DFT results

| crystal | space group | functional | E_f [eV atom⁻¹] |
|---|---|---|---|
| gallium aluminum arsenide (GaAl2As3) | Cc | r²SCAN | -0.56 |